Simulation summary

Ca2N(0001) surface (R-3m)
functional: r2SCAN+rVV10
surface energy: 0.57 J/m2

RhSnSb(211) surface (F-43m)
functional: r2SCAN meta-GGA
surface energy: 0.74 J/m2

WFeGe(111) surface (F-43m), spin-unpolarized
functional: r2SCAN meta-GGA
remark: may be polar
surface energy: 2.72 J/m2

V5S8 (C2/m), (20-1) surface
functional: r2SCAN meta-GGA
surface energy: 0.23 J/m2

Mn3Os2Ir4 (I4/mmm), (105) surface
functional: r2SCAN meta-GGA
surface energy: 2.75 J/m2

ScTi2N3(001) surface (I4/mmm)
functional: r2SCAN meta-GGA
surface energy: 1.40 J/m2

Li3Ta8Os3Ir5Sn5Ge3(100) surface (Pmm2)
functional: r2SCAN meta-GGA
surface energy: 2.30 J/m2

Mg6Sn10IrSbO30 (Cm), (001) surface
functional: r2SCAN meta-GGA
surface energy: 1.16 J/m2